r2SCAN+D3(BJ) run on ScHf3Te8 (space group No. 12) finished: cell length a = 13.78 Å, lattice parameter b = 7.955 Å, c lattice constant = 8.270 Å
PBEsol+DMFT run on MnRhP (space group No. 62), (010) face, 7.2 Å film finished: largest long-lived d-shell local moment in the paramagnetic state = 3.488 μ_B, largest instantaneous d-electron local moment = 3.642 μ_B
LDA run on Pt7Cu5 (space group No. 25), neutral H_i, 36-atom cell, Cu-rich (remark: doubtful: it includes the strain energy of another functional's geometry) finished: E_f = -0.25 eV
r2SCAN run on Sn4Ge3C (space group P-43m) finished: average volume per atom = 25.2 Å3/atom
MACE-MPA-0+D3(BJ) (machine-learned potential) run on CaBi2O4 (space group C2/m) finished: average volume per atom = 17.3 Å3/atom
PET-OMat-S (machine-learned potential) run on Zr5S8 (space group R-3m), neutral S vacancy (3-fold site), 26-atom cell, Zr-rich finished: E_f = 0.67 eV
HISS+SOC run on PbAt2 (space group No. 186), two-dimensional structure, 4 layers finished: VBM depth below vacuum = 5.41 eV
r2SCAN run on Ta2Fe3Co, slab cut parallel to the (10-10) plane, about 12 Å thick (on the ordered crystal's own axes), with Ru for the outermost Fe finished: net magnetization = 1.07 μ_B/atom
HSE06 run on ordered OsSi0.75Ge0.25 (space group No. 146) finished: ρ_calc = 13.92 g/cm3, avg. NN distance r_NN = 2.381 Å, cell length a = 6.732 Å, c lattice constant = 8.367 Å, mean bond length at the Ge site for 4-fold coordination = 2.447 Å, mean bond length at the Si site for 4-fold coordination = 2.402 Å
r2SCAN+rVV10 run on HfTi3Pd2 (space group P4mm), (110) surface, 6.6 Å film finished: theoretical E_gap = 0.00 eV
PET-OMat-S (machine-learned potential) run on SrPdCuAsSb (space group No. 129), (100) face, 9.0 Å film finished: surface energy per unit area = 0.55 J/m^2
PBEsol run on YScCu2O4 (space group No. 164), (11-20) face, 5.0 Å film finished: VBM depth below vacuum = 3.87 eV